DFT results

crystal, space group, theory, states at Fermi level with spin-orbit coupling [per eV per atom], cohesive energy with spin-orbit coupling [eV/atom]
AlTa7N8, "Fm-3m, no. 225", DFT-r2SCAN, 0.42, 6.92